Simulation summary

ScAl7N8 (Cm) | a calculation of effective masses (r2SCAN on HSE06's structure, without spin-orbit coupling) | depth of the highest opposite-spin valence state below the valence band maximum 0.00 eV